Relaxed structures from a DFT study of the reaction H* + H* → H2(g) (recombinative desorption) at two bonded surface atoms (Ga-H and As-H) on otherwise clean GaAs(110), strained by −1.5% in its plane

They can include metastable forms and reference structures, such as a clean host or a free molecule. Learned potentials proposed many of the starting structures, and made any amorphous part.

A slab (As30Ga30H14), relaxed in r2SCAN+rVV10 with the first 24 atoms held:
74
Lattice="11.8009 0 0 0 11.126 0 0 0 25" pbc="T T F"
H 0 0.891 6
H 3.934 0.891 6
H 7.867 0.891 6
H 1.967 3.304 6.033
H 5.9 3.304 6.033
H 9.834 3.304 6.033
H 0 6.454 6
H 3.934 6.454 6
H 7.867 6.454 6
H 1.967 8.867 6.033
H 5.9 8.867 6.033
H 9.834 8.867 6.033
Ga 0 0 7.293
Ga 3.934 0 7.293
Ga 7.867 0 7.293
As 1.967 4.172 7.293
As 5.9 4.172 7.293
As 9.834 4.172 7.293
Ga 0 5.563 7.293
Ga 3.934 5.563 7.293
Ga 7.867 5.563 7.293
As 1.967 9.735 7.293
As 5.9 9.735 7.293
As 9.834 9.735 7.293
As 0.002 1.297 9.32
As 3.935 1.298 9.319
As 7.864 1.309 9.309
Ga 1.969 2.708 9.252
Ga 5.897 2.718 9.269
Ga 9.836 2.71 9.265
As 0.001 6.874 9.309
As 3.936 6.858 9.327
As 7.866 6.864 9.318
Ga 1.977 8.278 9.269
Ga 5.897 8.276 9.266
Ga 9.829 8.278 9.266
As 1.973 4.079 11.274
As 5.899 4.061 11.314
As 9.83 4.061 11.313
Ga 3.948 5.496 11.334
Ga 7.863 5.484 11.308
Ga 11.792 5.481 11.284
As 1.971 9.613 11.326
As 5.909 9.621 11.312
As 9.823 9.631 11.307
Ga 0.002 11.033 11.303
Ga 3.94 11.035 11.303
Ga 7.863 11.06 11.296
As 3.96 1.304 13.314
As 7.847 1.328 13.303
As 11.799 1.305 13.313
Ga 1.984 2.687 13.279
As 7.854 6.861 13.33
As 11.793 6.905 13.275
Ga 9.827 2.726 13.389
Ga 5.892 2.79 13.427
As 3.945 6.814 13.361
Ga 2.016 8.278 13.415
Ga 5.872 8.287 13.391
Ga 9.808 8.305 13.387
Ga 7.831 5.067 14.947
Ga 11.637 5.16 14.892
Ga 0.008 10.628 14.905
Ga 3.94 10.633 14.917
Ga 7.863 10.652 14.891
As 2.019 4.191 15.222
Ga 4.137 5.539 15.448
As 5.887 3.866 15.611
As 9.804 3.854 15.608
As 1.97 9.44 15.599
As 5.911 9.44 15.581
As 9.829 9.451 15.575
H 1.819 3.196 16.341
H 3.953 6.468 16.676
